When a surface O atom (bonded to 2 Hf, and to Mo of the adsorbate; 0.1 Å above the adsorbate-free surface's top heavy atom) beside intact adsorbed MoOCl4 on bare monoclinic HfO2(-111) (coverage 0.76 per nm²) is calculated with r²SCAN+rVV10, the shortest bond length O-Hf is 2.18 Å, the longest bond length O-Hf is 2.32 Å and the bond length O-Mo (to the adsorbate) is 1.84 Å.